Computed values

We ran r2SCAN on the Nb-Ru-Co-Ga compound NbRuCoGa (F-43m) and found that its elastic Debye temperature is 395.5 K. We ran PBEsol on the Nb-Ti-Ta compound Nb2Ti4Ta3 (P-3m1) and found that its density of states within about 0.2 eV of the Fermi level is 1.825 states/eV per atom. We ran r2SCAN on the zirconium titanium sulfide Zr3TiS (Pm-3m) and found that its energy of formation is -0.47 eV per atom. We ran HSE06 on InAl3BN5 (Cm) and found that its mean distance from the In site to its 4 nearest neighbours is 2.117 Å. When Pb4Sn4Se2Te3S3 (Pm) is calculated with PET-OMAD-S (machine-learned potential), the volume is 29.1 Å³ per atom. We ran PBEsol on In3Al2B3P8 (P222) (-1% (010) biaxial strain) and found that its mean electron mass is 0.36 electron masses. We ran r2SCAN-L on the lead mercury tin sulfide Pb2HgSn3S6 (C2/m) and found that its computed smallest direct gap is 0.511 eV. When the Ti-Ni compound TiNi5 (C2/m) is calculated with GAM, the volume is 11.6 Å³ per atom. When Mg2Cu4SiGeS6Se2 (Cm) is calculated with HSE06, the computed smallest direct gap is 2.071 eV and the hole mass (harmonic mean over directions) is 0.574 m_e. When HfZr2Pt4As4 (Pm) is calculated with v2-sregTM, the reflectance at 589 nm is 50.33 %, the refractive index at 589 nm is 4.100, the extinction coefficient at 589 nm is 2.647, the refractive index at 193 nm is 2.093 and the extinction coefficient at 193 nm is 2.131. When the Mn-Fe-Ni compound Mn3Fe2Ni (P3m1) is calculated with PET-OMat-S (machine-learned potential), the lowest optical phonon at the zone centre (negative if imaginary) is 72.97 cm⁻¹. We ran MS-PBEl on the zirconium telluride Zr5Te4 (I4/m) (+2% [100] uniaxial strain) and found that its density of states within about 0.2 eV of the Fermi level is 0.614 states/eV per atom. We ran r2SCAN on TeSO4 (C2/c) (remark: doubtful: it includes the strain energy of another functional's geometry) and found that its energy of formation is -1.06 eV per atom. When t-ZrO2 ([001], [110] shear strain component = +0.75%) is calculated with rigid-ion Morse (force field) (remark: doubtful), the energy relative to the unstrained cell is 0.215 meV/atom and the shear stress is 0.832 GPa. We ran HISS on the Ni-Ag-Cu compound Ni2AgCu5 (C2/m) (+2% (010) biaxial strain) and found that its net moment is 0.23 μB per atom. We ran SCAN on the thallium tantalum fluoride TlTaF8 (Amm2) and found that its onset of strong absorption (10 per μm) is 4.387 eV, its reflectance at 589 nm is 7.391 %, its refractive index at 589 nm is 1.747, its extinction coefficient at 589 nm is 0.000, its refractive index at 193 nm is 1.697 and its extinction coefficient at 193 nm is 0.287.